Ta4Pb4C5Ge3 in P3m1
functional: r2SCAN meta-GGA
calculated electronic band gap: 0.00 eV

AlSc₄N₅ in I4/m, tetragonal, uniaxial strain ∥ [001]: -0.75%
functional: GLLB-SC
calculated electronic band gap: 1.63 eV